Calculated properties

We ran PBEsol on a (11-20) slab of LiAlS2 (lithium aluminum disulfide) [R3m] (11.3 Å film) and found that its specific surface energy is 0.35 J/m^2.

We ran r2SCAN on the (001) NbTi2N3 surface [Immm] (18.2 Å film) (remark: doubtful: it includes the strain energy of another functional's geometry) and found that its specific surface energy is 2.78 J/m^2.